Computed values

| compound | space group | system | functional | remark | principal ⁶⁹Ga hyperfine value (smallest in size) [MHz] | principal ⁶⁹Ga hyperfine value (middle in size) [MHz] | principal ⁶⁹Ga hyperfine value (largest in size) [MHz] |
|---|---|---|---|---|---|---|---|
| wurtzite GaN | P63mc | Fe on Ga's site next to Sn on Ga's site, charge +1, spin 5/2, about Cs symmetry, nucleus: Ga with 4 N at 1.94 to 1.95 Å, 3.17 Å from the atom with the most spin, mean of 2 alike | HSE06 | the isotropic part lacks core polarization | 4.29 | 5.08 | 7.59 |
| β-Ga2O3 | C2/m | Hf on Ga's site next to a vacancy of Ga, charge 0, spin 1, on the Ga site with 4 O at a mean 1.84 Å and the Ga site with 4 O at a mean 1.84 Å, about C2h symmetry, nucleus: Ga with 4 O at 1.82 to 1.86 Å, 4.28 Å from the atom with the most spin, mean of 2 alike | HSE06 | the isotropic part lacks core polarization | -1.86 | -2.17 | -2.31 |